First-principles data

Task: estimate the HSE06 result for YZn3P3 (P63/mmc).
Answer: computed band gap 0.89 eV

Task: estimate the r²SCAN+rVV10 result for InAlSe2 (I4/mcm).
Answer: volume 25.3 Å³/atom

Task: estimate the r²SCAN result for FeW2N5 (C2221).
Answer: net magnetic moment 0.00 μB/atom

Task: estimate the the learned potential PET-MAD (at r²SCAN's structures) result for Sr2KCsF6 (No. 26).
Answer: formation energy by a learned potential -3.682 eV per atom, height by a learned potential above the mixture, or above the other try 47 meV per atom and pressure by a learned potential at DFT's cell 0.1 GPa

Q: What does r²SCAN+rVV10 give for Mn3TiO6 (R3)?
A: The volume is 10.3 Å³/atom.

Q: What does r²SCAN+rVV10 give for FeCs3S5 (No. 15)?
A: The computed band gap is 0.64 eV.

Task: estimate the r²SCAN+D4 result for Se2O2Cl6 (No. 2).
Answer: lowest optical vibration at Γ 31 cm⁻¹ and highest vibration at Γ, with the longitudinal shift 969 cm⁻¹

Task: estimate the PBE result for K4MgSb2 (R-3m).
Answer: density 2.17 g/cm³, energy above competing phases 73 meV/atom and cohesive energy 1.90 eV/atom